α-copper pyrophosphate, 300 K | r2SCAN | phonon frequency below which 50% of the heat is carried for a grain size of 100 nm: 96 cm-1 | phonon frequency below which 90% of the heat is carried for a grain size of 100 nm: 275 cm-1
Ti8PtAu3 (P4/mmm) | r2SCAN | principal EFG component V_zz at the Pt site: -21.9 ×10²¹ V/m² | asymmetry parameter of the electric field gradient at Pt: 0.00
CdO (cadmium oxide) (P6_3mc) | HSE06 + SOC | Seebeck coefficient S_a of the undoped material at 600 K: -699 μV/K | Seebeck coefficient S_a of the undoped material at 900 K: -458 μV/K | Seebeck coefficient along c at zero doping and T = 600 K: -746 μV/K | Seebeck coefficient along c at zero doping and T = 900 K: -498 μV/K
TiGeO3 (I4/m) | r²SCAN+U + SOC | intrinsic a-axis conductivity normalised by the relaxation time τ at 900 K: 1.2e-05 ×10¹⁸ per Ω m s | conductivity-to-relaxation-time ratio (undoped, c direction, 900 K): 3.6e-05 ×10¹⁸ per Ω m s
PtAu2F6 (P21/c) | r²SCAN+rVV10 | principal EFG component V_zz at the Au site: 7.68 ×10²¹ V/m² | asymmetry parameter of the electric field gradient at Au: 0.61 | absolute value of the nuclear quadrupole coupling constant of gold: 102 MHz | position of the highest-frequency peak in the gold NQR spectrum: 53.8 MHz
AgAsO4 (C2/c) | r2SCAN | polaron mass for electrons: 6.6 m0 | h⁺ polaron eff. mass: 7.2 m0
Ba4PtAu (P4/mmm), 197Au Mössbauer spectrum | r2SCAN | nuclear quadrupole splitting of Au: 0.20 mm/s | principal EFG component V_zz at the Au site: 1.87 ×10²¹ V/m² | asymmetry parameter of the electric field gradient at Au: 0.00
Au(100) (Fm-3m) on MoN(10-10) (P6_3mc) | r²SCAN+rVV10 (remark: the work of separation and contact potential missed their lab checks) | junction contact potential: 0.32 eV
Zr2Co3Cu (P6_3/mmc) | r2SCAN | Curie temperature T_C: 492 K
Hf(SO4)2 (hafnium sulfate) (Pnma), 300 K | r2SCAN | a-axis lattice thermal conductivity: 1.4 W/(m·K) | LTC along the b-axis: 1.9 W/(m·K)
BaV2O6·H2O (P2_12_12_1), based on the r2SCAN crystal structure | G0W0 from PBE | calculated electronic band gap: 5.39 eV
amorphous TiO2, Co on Ti's site, mean over sites | r2SCAN (remark: the same calculation in HSE06 failed its lab check; a learned potential made the glass) | charge-state transition level (-/2-) referenced to the VBM: 1.93 eV | charge-state transition level (2-/3-) referenced to the VBM: 3.10 eV
YbMgNi4 (F-43m) | r2SCAN | DOS at the Fermi level: 1.29 per eV per atom
Zr2FeAg (P4/mmm) | r²SCAN + SOC | orbital contribution to the Zr magnetic moment with spins oriented along the c axis: -0.017 μB | Zr orbital moment for magnetization along the a axis: -0.017 μB | Fe orbital moment for magnetization along the a axis: 0.037 μB
Li3Ce2USe6 (C2/m) | r2SCAN | opposite-spin valence band edge below the VBM: 1.78 eV | opposite-spin conduction band edge above the CBM: 0.32 eV
K3YIr2O9 (P6_3/mmc) | r²SCAN + SOC | magneto-crystalline anisotropy energy density K_MCA: -3.44 MJ/m³ | anisotropy energy E_ani: -2.4 meV per magnetic atom
La4SiO8 (Pnma), interstitial Si, in the growth that favours it most | r²SCAN with HSE06 band edges (remark: further charges may be stable) | defect formation energy at mid-gap: 0.93 eV
CrMn2As4 (C2/m) | r²SCAN + SOC | orbital contribution to the Cr magnetic moment with spins oriented along [0.51 0 1]: -0.014 μB | orbital contribution to the Mn magnetic moment with spins oriented along [0.51 0 1]: 0.018 μB | orbital magnetic moment of chromium with spins along the b axis: -0.015 μB | orbital magnetic moment of manganese with spins along the b axis: 0.019 μB
Ag2NpI6 (R3) | r²SCAN+rVV10 | E_above_hull: 9 meV/atom
Cr2IrAl2B2 (Cmmm) | r2SCAN | asymmetry parameter of the electric field gradient at B: 0.50
LiEuPSe4 (Ama2) | r²SCAN+U | T_CW: -1.7 K
amorphous SbTe (atomic ratio Sb:Te = 33:67) | r²SCAN+rVV10 (remark: a learned potential made the glass) | dens.: 5.863 g/cm³ | mean bond distance: 2.881 angstrom
Ge(110) (Fd-3m)/GaP(110) (F-43m) | r²SCAN+rVV10 with dielectric-dependent hybrid r²SCAN band edges (remark: this method missed its lab check) | conduction band offset (Ge relative to GaP): -0.52 eV [experimental value: the interface of Ge with GaP: conduction band offset = 0.77 eV (in size, (110) face, amorphous Ge on GaP(110), photoemission)]
Ba3ScTe5 (P6_3/mcm), free holes | HSE06 + SOC | Seebeck coefficient (1e+18 cm⁻³ doping, 300 K): 1 μV/K | Seebeck coefficient (1e+19 cm⁻³ doping, 300 K): 1 μV/K | Seebeck coefficient (1e+20 cm⁻³ doping, 300 K): 0 μV/K | Seebeck coefficient (1e+21 cm⁻³ doping, 300 K): -1 μV/K
PbSn3Te4 (Pm-3m) | GW (G0W0 from HSE06) | calculated E_g^dir: 0.29 eV
Na3AuO2 (P42/mnm) | r²SCAN + SOC (remark: The holes are so heavy that they may hop rather than move in bands, which the calculation assumes) | 900 K conductivity-to-relaxation-time ratio (undoped): 5.3e-05 ×10¹⁸ per Ω m s
double perovskite Sr2MgUO6, Mg on the U site (MgU) | r²SCAN with HSE06 band edges | number of unpaired electrons (q = 0): 2
CoIr4Ga3 (I4/mmm), Ir-193 Mossbauer data | r2SCAN | nuclear quadrupole splitting of Ir: 0.60 mm/s | principal EFG component V_zz at the Ir site: 3.72 ×10²¹ V/m² | asymmetry parameter of the electric field gradient at Ir: 0.53
Y2RhAuAl4 (Amm2) | r2SCAN | principal EFG component V_zz at the Au site: 16.7 ×10²¹ V/m² | asymmetry parameter of the electric field gradient at Au: 0.21 | absolute value of the nuclear quadrupole coupling constant of gold: 221 MHz | position of the highest-frequency peak in the gold NQR spectrum: 111 MHz
HgAuI3 (P-1) | r²SCAN+rVV10 | principal EFG component V_zz at the Hg site: 19.6 ×10²¹ V/m² | asymmetry parameter of the electric field gradient at Hg: 0.88 | absolute value of the nuclear quadrupole coupling constant of mercury: 184 MHz | position of the highest-frequency peak in the mercury NQR spectrum: 103 MHz | principal EFG component V_zz at the Au site: -36.2 ×10²¹ V/m² | asymmetry parameter of the electric field gradient at Au: 0.16
La2AuGa10 (I4/mmm) | r2SCAN | principal EFG component V_zz at the Au site: 4.38 ×10²¹ V/m² | asymmetry parameter of the electric field gradient at Au: 0.00
Sr2RhAu (P21/m), 197Au Mössbauer spectrum | r2SCAN | nuclear quadrupole splitting of Au: 2.61 mm/s | principal EFG component V_zz at the Au site: 22.5 ×10²¹ V/m² | asymmetry parameter of the electric field gradient at Au: 0.77